First-principles data

the gas-phase reaction Ru(C2H5)Cp(CO)2 + HOSiH2OSiH2OH → Ru(OSiH2OSiH2OH)Cp(CO)2 + C2H6 (second reactant: a molecular model of a pair of neighbouring silanols; surface modeled: silica) was studied in ωB97X-D3(BJ), where its H-O Mayer bond order (longer reacting bond in the second reactant) equals 0.93.
Within HSE06, Pt on Ta's site in Aurivillius-phase SrBi2Ta2O9 (Cmc21) (remark: spin-orbit coupling matters here, and is left out; less sure for a partly filled d or f shell; a lower state may be missing; the host's gap is unsure) is found to have a (-3/-1) CTL above the VBM of 3.30 eV and a (-3/-1) CTL below the CBM of 0.46 eV.
the reaction Ir(Me-amd)(CO)2* → Ir(CO)2* + Me-amd* on Ir(111) precovered with 7.4 Si per nm² (1.61 nm² cell, Me-amd: N,N'-dimethylacetamidinate) was studied in optB88-vdW//rev-vdW-DF2 (remark: the same calculation in rev-vdW-DF2 missed its lab check on clean surfaces' barriers; the surface itself rearranges; the barrier may be far too high, as the path may not begin at the reactant's lowest pose; the path may rise further; only an estimate, as no saddle converged), where its activation energy from the adsorbed reactant equals 1.41 eV.
Zn_Al point defect close to the interface of amorphous Al2O3 on amorphous InGaZnO4 (1.3 Å into the amorphous Al2O3 from interface 2, at a site bonded to 4 O, Fermi level at the VBM of amorphous InGaZnO4, against hcp Zn and fcc Al) was studied in HSE06 (remark: one site in one model; a hybrid's energy for a metal is a doubtful reference; not checked against measurements), where its ΔH_f (q = 0) equals 6.24 eV and its ΔH_f (q = -1) equals 7.22 eV.
Within r2SCAN, an In atom (bonded to 5 O; 2.68 Å from the defect) at two interstitial H from a split H2 (charge 0; as one H on metal and a hydroxyl; the metals nearest to either H are Zn at 1.7 Å, In at 2.1 Å, Zn at 2.5 Å, Zn at 2.5 Å and In at 2.7 Å) in InGaZnO4 (amorphous, quench rate = 270 K/ps) (remark: such values missed their lab check, which had only other elements; a learned potential made the glass; the sign means little, as η is near 1) is found to have a QCC C_Q for In-115 of -358 MHz and a η (EFG) of 0.96.
One Cl atom captured by the N monovacancy in hexagonal NTa (P-6m2, No. 187) was studied in RPBE on rescaled r2SCAN geometries (remark: not checked against measurements; the small cell strains the interstitial, raising its energy), where its log₁₀(N_vac/N_host) for a trapped Cl fraction of 0.5 at T = 100 °C equals -105.3, its log₁₀(N_vac/N_host) for a trapped Cl fraction of 0.5 at T = 400 °C equals -58.1 and its log₁₀(N_vac/N_host) for a trapped Cl fraction of 0.5 at T = 800 °C equals -36.3.
Within HSE06, a defect pair of zirconium replacing hafnium and a copper interstitial defect (Zr_Hf–Cu_i) in monoclinic HfO2 (energetically preferred configuration in each charge state) (remark: not checked against measurements) is found to have a relaxation volume in charge state -1 with the Fermi level at the valence band maximum of 11.2 Å³, an Ω_rel for q = -1 with E_F at the conduction-band minimum of 11.2 Å³, a gradient of formation energy against tensile biaxial strain, (001) plane, charge -1, p-type limit (E_F at VBM) of -222 meV/% and a dE_f/dε (uniaxial stress ∥ [100], tensile ε > 0, q = -1, E_F = E_VBM) of -138 meV/%.
A Si atom (in C3H9Si; bonded to 3 C, and to 3 Cu of the surface) of the adsorbed product of the step SiHMe3 → SiMe3* + H* on Cu(111) (clean surface) (at a coverage of 1.14/nm²) was studied in RPBE ΔSCF on r2SCAN+rVV10 geometries (remark: its lab check passed, but had no case like this; the product may have lower forms), where its Si 2p3/2 binding energy (referenced to the Fermi level, calibrated to one measured line) equals 99.58 eV.
Within DD-r2SCAN, Hf on La's site next to interstitial O in hexagonal La2O3 (P-3m1) (in its lowest form at each charge) (remark: not checked against measurements) is found to have an algebraically smallest eigenvalue of P_ij, the elastic dipole tensor, in the +1 charge state with E_F at the valence-band edge (positive if the crystal expands) of -4.8 eV, an intermediate principal value of the force dipole tensor (elastic dipole, positive for dilation of the crystal) in the +1 charge state, E_F at the valence band top of -2.0 eV and a most positive principal value of the elastic dipole tensor for charge state +1, Fermi level pinned at the VBM (positive for an expansive defect) of 8.4 eV.
Within HISS, an O vacancy in amorphous Sn-Zn oxide (Sn:Zn = 2:1) (remark: a learned potential made the glass; not checked against measurements; some of its traps are shallow in r2SCAN, and may ionise in a larger cell) is found to have a standard deviation of the ε(+2/0) transition level across defect sites of 0.49 eV, a SD of the (+2/0) CTL over sites, with any downhill hop taken in both charge states of 0.49 eV and a standard deviation over sites of the +2/0 transition level, both charges at one site of 0.31 eV.
the dissociation of aqueous [Sc(C2H5O7P2)(H2O)4] into H⁺ and [Sc(C2H5O7P2)(OH)(H2O)3]⁻ (ligand, in any protonation state: 1-hydroxyethane-1,1-diphosphonate) was studied in LC-ωPBE-D3(BJ)/SMD//B3LYP-D4 with no outer waters and a literature proton hydration energy (remark: the same calculation in ωB97M-V/SMD missed its lab check; the method's mean absolute error on like measurements is 4.1 log units), where its pKa value at 25 °C equals 5.4.
The reaction Ga(C2H5)3(g) → Ga(C2H5)2* + C2H5* (dissociative adsorption; Ga(C2H5)2 goes to the N atom and C2H5 to the In atom) at two top atoms that face each other across a trough (bare In and bare N) on clean InN(10-10) (1.61 nm² cell) was studied in HSE06-D3(BJ)//r2SCAN+rVV10 (remark: not checked against measurements), where its E_ads before reaction (negative = bound) equals -2.38 eV and its E(product) − E(separated reactants) equals -2.62 eV.
gaseous Ga(NEt2) (name: (diethylamido)gallium) was studied in binary-encounter-Bethe (BEB) theory on G0W0 levels//ωB97X-D3(BJ) (remark: not checked against measurements), where its total electron-impact ionization cross section Q_ion(10 eV) equals 0.711 Å², its total electron-impact ionization cross section Q_ion(12 eV) equals 1.47 Å², its total electron-impact ionization cross section Q_ion(15 eV) equals 3.33 Å², its total electron-impact ionization cross section Q_ion(20 eV) equals 7.23 Å², its total electron-impact ionization cross section Q_ion(30 eV) equals 12.7 Å² and its total electron-impact ionization cross section Q_ion(50 eV) equals 17.1 Å².
Within r2SCAN, an O atom (neighbours Ga at 1.81 Å (which has 4 O), Zn at 1.89 Å (4 O), Zn at 1.95 Å (4 O); 2.65 Å from the defect) at interstitial H (charge -1; as H on metal; nearest metals Zn at 1.6 Å, Zn at 1.7 Å, Ga at 2.8 Å, Ga at 3.3 Å and Zn at 3.4 Å) in amorphous Ga-Zn-O with Ga:Zn = 1:1 (remark: such values missed their lab check; a learned potential made the glass; usually not the lowest form at this charge; includes a lasting rearrangement of the glass) is found to have a C_Q (e²qQ/h) of ¹⁷O of 4.79 MHz and a η (EFG) of 0.36.
A defect pair of niobium replacing tungsten and a hydrogen interstitial defect (Nb_W–H_i) in 2H-Se2W (2H polytype, at the measured lattice, charge 0, atom: W with 1 H at 1.89 Å and 6 Se at 2.52 to 2.56 Å, 1.9 Å from the defect) was studied in r2SCAN ΔSCF (remark: such values missed their lab check, which had only other elements), where its change in tungsten 4f binding energy from its perfect-crystal value equals 0.32 eV, its initial-state component of the tungsten 4f XPS chemical shift, referenced to the defect-free host equals 0.30 eV and its final-state contribution to the W 4f core-level shift relative to the perfect crystal equals 0.02 eV.
Within r2SCAN, cleavage through a sheet of Sn on Mo sites in the (100) plane of Mo (Im-3m) (2.52 Sn per nm² or 1 per 4 primitive cells of the plane, neutral cell, cut between atomic planes 1.58 Å apart) (remark: r2SCAN probably overstates the clean faces' magnetism) is found to have a maximum atomic moment m_max at a rigid cleavage opening of 2.2 Å of 0.50 μ_B and a max. atomic magnetic moment (rigid cleavage, fully separated) of 0.52 μ_B.
Hydrogen replacing fluorine (H_F) in beta-F3Y (8d lattice site, coordination shell of 3 yttrium and 8 fluorine atoms, mean neighbour distance 2.55 Å) was studied in r2SCAN, where its closest hydrogen–fluorine distance, charge state +2 equals 1.12 Å, its hydrogen displacement from the lattice site in the +2 charge state equals 1.75 Å, its closest hydrogen–yttrium distance, charge state -1 equals 2.21 Å, its hydrogen displacement from the lattice site in the -1 charge state equals 0.11 Å, its closest hydrogen–yttrium distance, charge state -2 equals 2.13 Å and its hydrogen displacement from the lattice site in the -2 charge state equals 0.88 Å.
gaseous SiBr3I (name: tribromoiodosilane) was studied in binary-encounter-Bethe (BEB) theory on Hartree-Fock orbitals with an ωB97M-V threshold (remark: this method missed its lab check), where its maximum total electron-impact ionization cross section equals 19.1 Å².
Within PBEsol, monoclinic P21/c HfO2 co-doped with Sc (6.25%) and P (6.25%) on the cation sublattice (fully relaxed, single Hf28Sc2P2O64 SQS) (remark: not checked against measurements) is found to have an average high-frequency dielectric constant ε_∞ of 4.78.
yttrium-doped TiO2 anatase with interstitial lithium (1 Y in place of Ti and 1 Li_int in 16 formula units) (energetically preferred among sampled configurations, mechanically free) was studied in r2SCAN+rVV10 (remark: this method missed its lab check; the rutile cell can't hold a distortion that may lower it; these methods wrongly put other TiO2 phases below rutile), where its total energy with respect to the rutile phase equals -15.0 meV per formula unit.
Within DD-PBE0 + transition-state theory with r2SCAN prefactors, a single H trapped at an O vacancy in amorphous In–Si–O with an In:Si cation ratio of 14:1 (average over sites) (remark: a learned potential made the glass; not checked against measurements; in r2SCAN it would probably ionise first at some sites) is found to have a lg(k/s⁻¹) at 100 °C of the lowest-barrier reaction turning metal-bound H into hydroxyl, q = +1 of -0.2, a lg(k/s⁻¹) at 250 °C of the lowest-barrier reaction turning metal-bound H into hydroxyl, q = +1 of 3.6 and a lg(k/s⁻¹) at 400 °C of the lowest-barrier reaction turning metal-bound H into hydroxyl, q = +1 of 5.8.
Within transition-state theory on ωB97M-V//r2SCAN+rVV10, the ligand transfer F* + SiHCl(CH3)2 → H* + SiFCl(CH3)2, which hands H to a top Mg atom (originally bonded to 5 F) on MgF2(110) (1.58 nm² cell) (remark: r2SCAN+rVV10 missed its lab check on barriers; a lower path may exist; the barrier may be largely the molecule's release from another site; the products lie above the transition state) is found to have a log10 of the rate in s⁻¹ at which a free site reacts over the barrier with the gas at 1 Torr, 150 °C of -7.0, a log10 of the rate in s⁻¹ at which a free site reacts over the barrier with the gas at 1 Torr, 250 °C of -5.6, a log10 of the rate in s⁻¹ at which a free site reacts over the barrier with the gas at 1 Torr, 350 °C of -4.6, a log10 of the rate constant (s⁻¹) from the adsorbed state at 150 °C of -6.0, a log10 of the rate constant (s⁻¹) from the adsorbed state at 250 °C of -2.6 and a log10 of the rate constant (s⁻¹) from the adsorbed state at 350 °C of -0.3.
Within rev-vdW-DF2, an individual gallium atom on otherwise adsorbate-free NiSi(010) (Pnma indexing, smallest lattice constant b) (remark: the same calculation in r2SCAN+rVV10 missed its lab check on barriers; probably depends on the cell's size; the thin slab distorts; the surface is metastable, as it has a lower form) is found to have an adatom migration barrier for hopping in the most favourable direction of 0.502 eV and a hopping diffusion barrier E_hop along the next-easiest direction after the easiest of 0.780 eV.
the reaction TiF4* → TiF3* + F* on Al-terminated γ-TiAl(110) precovered with 3.7 CH3CH(CH2)CH3 per nm² (supercell area of 1.37 nm²) was studied in rev-vdW-DF2 (remark: this method missed its lab check on clean surfaces' barriers; the surface itself rearranges; may include a further rebuilding of the surface; any barrier to entering the layer is left out), where its transition-state energy relative to the gas-phase reactant equals -0.95 eV.
Within r2SCAN, Te on O's site in α-Al2O3 (R-3c) (net spin 1 μB at charge -1 and 0 μB at charge -2) (remark: one charge is never the lowest (negative U); this method missed its lab check) is found to have a (-2/-1) CTL above the VBM of 7.01 eV and a (-2/-1) CTL below the CBM of 0.14 eV.
Within HSE06-D3(BJ)//r2SCAN+rVV10, the etch step (*O)2Si(OH)2 + H2O(g) → (*O)Si(OH)3 + *OH (H2O breaking the Si-O back bond, with a neighbouring group of the surface as the proton's relay; once the site has reacted with 1 H2O) on amorphous Si2N2O with NH2, OH and NH surface densities of 1.7, 3.4 and 3.4 nm⁻², respectively (Si site with initial Si-O bond lengths of 1.60, 1.63, 1.63 and 1.63 Å, cleavage of the 1.63 Å bond, 1.18 nm² surface cell) (remark: not checked against measurements; one patch of a glass that a learned potential made; one site of one small amorphous model; the surface is metastable, as it has a lower form) is found to have an adsorption energy E_ads before reaction (negative = exothermic) of -0.75 eV and a reaction energy at the most favourable site found (product relative to separated reactants) of -0.96 eV.
Within r2SCAN on r2SCAN+rVV10 geometries, a C atom (in C2H5OSb; bonded to 3 H and C) of the adsorbed product of the step O-H* + O-Sb(OEt)2* → (O)2Sb(OEt)* + EtOH (earlier: Sb(OEt)3 binds at O-H and loses OEt as EtOH) on amorphous SiO2 with 4.1 OH per nm² (coverage 0.69 per nm²) (remark: one small patch, and a learned potential made the glass; the surface is metastable, as it has a lower form; the product may have lower forms) is found to have a C Bader charge (ground state) of 0.02 e.
Si2H6 adsorbed on a Co/Si-terminated CoSi(100) slab already carrying 3.2 Me-amd per nm² (1.56 nm² cell, Me-amd: N,N'-dimethylacetamidinate) was studied in RPBE//rev-vdW-DF2 (remark: the same calculation in rev-vdW-DF2 missed its lab check on clean surfaces; it may split as it lands; an adsorbed state may be short-lived; the layer has a lower arrangement that the search missed; the clean surface's cell may differ in width), where its weakening of adsorption relative to the clean surface (positive if weaker) equals 2.35 eV.
an adlayer of Me-amd on Al/Cu-terminated η2-CuAl(001) (axes b < c < a) (1.48 nm² cell, Me-amd: N,N'-dimethylacetamidinate) was studied in RPBE//rev-vdW-DF2 (remark: not checked against measurements; a forced packing, past saturation), where its average formation energy per adsorbate at a coverage of 4.1 nm⁻², relative to gas-phase CH4, NH3 and H2 equals 5.62 eV.
Within r2SCAN, V_Si near the SiO2/Si0.25Ge0.75(001) interface (Si0.25Ge0.75 strain-relaxed) (2.4 Å from interface 1 on the Si0.25Ge0.75 side, at a site with 2 Ge and 2 Si nearest neighbours) (remark: one site in one model; the defect moves or rebonds away from this site; includes a wider rearrangement of the stack; its rebonding leaves an atom further out short of a bond; not converged with the cell's size; the same calculation in HSE06 missed its lab check) is found to have an ε(-2/-3) − E_VBM, Si0.25Ge0.75 of 0.46 eV.
An O atom (bonded to 2 In and 2 Zn; 2.60 Å from the defect) at an O vacancy holding two H (charge 0; as two H on metals; the missing O was bonded to 2 In and 2 Zn; nearest metals In at 2.0 Å, Zn at 2.1 Å, Zn at 2.2 Å, In at 2.9 Å and Ga at 3.1 Å) in amorphous indium gallium zinc oxide with an atomic ratio of In:Ga:Zn = 1:1:4 was studied in HSE06 on r2SCAN geometries (remark: such values missed their lab check; a learned potential made the glass; the sign means little, as η is near 1), where its C_Q (e²qQ/h) of ¹⁷O equals -2.70 MHz.
An O atom (bonded to 1 In, 1 Ga and 2 Zn; 3.82 Å from the defect) at an O vacancy holding one H (charge -1; as H on metal; the missing O was bonded to 1 In, 1 Ga and 1 Zn; nearest metals Zn at 1.5 Å, Ga at 1.8 Å, In at 2.0 Å, Ga at 2.7 Å and Zn at 3.5 Å) in amorphous In-Ga-Zn oxide (In:Ga:Zn = 2:1:1) was studied in r2SCAN (remark: such values missed their lab check; a learned potential made the glass; the structure isn't a minimum in HSE06; it may ionize in a larger cell; metals trap two of the electrons, and in HSE06 such forms are almost never as stable as charge +1), where its C_Q (e²qQ/h) of ¹⁷O equals 4.10 MHz and its η (EFG) equals 0.85.